crystal & symmetry & theory & shear modulus [GPa] & Young's modulus E [GPa] & transverse contraction ratio & crystal density [g/cm^3] & incompressibility K [GPa] & universal elastic anisotropy (A_U) \\
\hline
MnPdPtO6 & #163 & r2SCAN & 119 & 303 & 0.28 & 8.36 & 218 & 1.1 \\
V2MnIr & #216 & r2SCAN & 108 & 274 & 0.27 & 10.6 & 195 & 0.08 \\
C5H5AgO4 & #15 & r2SCAN+rVV10 & 5.4 & 14.2 & 0.32 & 2.64 & 12.7 & 6.7 \\
Rb2PtBrCl3 & Amm2 & r2SCAN+rVV10 & 9.0 & 22.4 & 0.25 & 4.07 & 15.1 & 0.26 \\